Computed values

Within DFT-r2SCAN, substitutional Si on the P site in NbP (niobium monophosphide) (I4<sub>1</sub>md, tetragonal) (1 of 18 replaced) (remark: doubtful: it includes the strain energy of another functional's geometry) is found to have a ΔE<sub>sub</sub> of 1.7 eV.
A nanosheet of O1-nickel(IV) oxide (P-3m1, trigonal) (2L) was studied in DFT-r2SCAN (remark: doubtful), where its orientationally averaged effective hole mass (harmonic average) equals 3.017 m₀.
Pb substituting for Zr in HfZrN2 (R-3m) (1 in 7) was studied in DFT-PBEsol, where its mean density of states in a window of roughly ±0.4 eV centred on E<sub>F</sub> equals 0.290 states/eV per atom.
Within DFT-PBE, the (100) surface plane of SiO<sub>2</sub> (silicon(IV) oxide) (Pna2<sub>1</sub>, orthorhombic) (5.1 Å thick film) is found to have a mean nearest-neighbour distance of 1.638 Å and a minimum distance between any two atoms of 1.619 Å.
Substitutional Al on the In site in AuAg<sub>9</sub>In<sub>2</sub> (P4/mmm, tetragonal) (1 of 4 replaced) was studied in DFT-PBEsol (remark: doubtful), where its mean density of states in a window of roughly ±0.4 eV centred on E<sub>F</sub> equals 0.286 states/eV per atom.
The (0001) surface plane of Lu<sub>2</sub>S<sub>3</sub> (lutetium sesquisulfide) (R-3c, rhombohedral) (9.0 Å thick film) was studied in DFT-PBEsol, where its E<sub>vac</sub> − E<sub>VBM</sub> equals 7.0 eV.
Within DFT (LDA), the Zn<sub>2</sub>SeTe(11-20) surface (P3m1, trigonal) (8.3 Å thick film) is found to have an E<sub>vac</sub> − E<sub>VBM</sub> of 5.6 eV.
A nanosheet of 2H-tungsten(IV) telluride (P6<sub>3</sub>/mmc, hexagonal) (1-layer-thick film) was studied in vdW-DF-cx, where its cleaving energy equals 0.4 J m⁻².
CdAs<sub>2</sub>O<sub>6</sub> (cadmium metaarsenate) (P-31m, trigonal) was studied in MACE-MPA-0 (machine-learned potential), where its formation energy from the elements equals -1.4 eV per atom.
the AgZn<sub>3</sub>(11-20) surface (P-6m2, hexagonal) (7.2 Å thick film) was studied in DFT-PBE (remark: doubtful), where its mean density of states in a window of roughly ±0.2 eV centred on E<sub>F</sub> equals 0.263 states/eV per atom.
Substitutional N on the C site (site 2 of 2) in W<sub>2</sub>C (tungsten hemicarbide) (P-31m, trigonal) (1 of 9 replaced) was studied in DFT (LDA), where its mean density of states in a window of roughly ±0.4 eV centred on E<sub>F</sub> equals 0.575 states/eV per atom.
Within r2SCAN+rVV10, the (101) surface of Bi2O2Se (I4/mmm) (3.7 Å film) is found to have a theoretical lowest direct bandgap of 2.240 eV.
Within DFT-PBEsol, a neutral Mo vacancy in CsAlMo<sub>2</sub>O<sub>8</sub> (caesium aluminium molybdate) (P-3m1, trigonal) (36-atom cell, chemical potentials of the pure elements) is found to have a formation energy E<sub>f</sub> of 16.7 eV.
Neutral Mg on the Zn site (site 2 of 4) in MgZnO<sub>2</sub> (P3m1, trigonal) (48 atoms/cell) was studied in DFT-PBE, where its average outward breathing displacement of the defect's nearest neighbours equals -0.019 Å and its greatest distance moved by any host atom equals 0.019 Å.
NbVO<sub>5</sub> (P1, triclinic) was studied in DFT-PBE, where its unit-cell edge length a equals 3.727 Å, its unit-cell edge length b equals 4.099 Å and its c equals 6.462 Å.
the AgSbSeTe(11-20) surface (P3m1, trigonal) (6.4 Å thick film) was studied in DFT-PBE, where its γ<sub>surf</sub> equals 0.2 J m⁻².
Within WC, In substituting for Ti in Sr2HfTiO6 (I4/m) (1 in 4) (remark: doubtful: the moment doesn't fit the electron count, so bands are partly filled on this k-mesh) is found to have a total spin magnetic moment of the cell of 0.726 μB and a largest single-site spin moment (m<sub>max</sub>) of 0.073 μB.
Within DFT (LDA), the (110) surface plane of CsCl (caesium chloride) (Pm-3m, cubic) (14.0 Å thick film) is found to have an electron affinity of 1.1 eV.
A sheet of BiSbSeTe2 (R3m) (2 layers) was studied in PBE+D3(BJ), where its theoretical band-gap energy equals 0.4 eV.
A nanosheet of AuTlI<sub>4</sub> (P2<sub>1</sub>/c, monoclinic) (1-layer-thick film) was studied in DFT-PBE (remark: doubtful: it includes the strain energy of another functional's geometry), where its formation energy from the elements equals -0.4 eV per atom.
The (11-20) surface of RbO3Cl (R3m) (6.1 Å film) was studied in DFT-PBE, where its E<sub>vac</sub> − E<sub>VBM</sub> equals 6.5 eV.
the GaAlPSb(11-20) surface (R3m, rhombohedral) (8.3 Å thick film) was studied in DFT (LDA), where its electron affinity equals 4.3 eV.
When CaPd2As2 (I4/mmm) is measured, a = 4.299, c = 10.102 Å. CaPd<sub>2</sub>As<sub>2</sub> (I4/mmm, tetragonal) was studied in DFT-PBE, where its unit-cell edge length a equals 4.359 Å, its c equals 10.24 Å, its ρ<sub>calc</sub> equals 6.873 g/cc, its mean nearest-neighbour distance equals 2.679 Å and its minimum distance between any two atoms equals 2.491 Å.
Within DFT-PBEsol, a neutral Nb vacancy (site 2 of 3) in TaNbP2 (Cm) (36-atom cell) is found to have an average outward breathing displacement of the defect's nearest neighbours of -0.055 Å and a greatest distance moved by any host atom of 0.093 Å.